First-principles data

β-Si3N4(0001) with 6.0 NH2 and 6.0 NH per nm², reaction N-H* + MgCp2 → N-Mg(C5H5)* + CpH (first ligand exchange), 1.50 nm² cell by rev-vdW-DF2//r2SCAN+rVV10 (remark: not checked against measurements; includes a rearrangement after desorption) => energy needed to release the adsorbed product into the gas phase -0.29 eV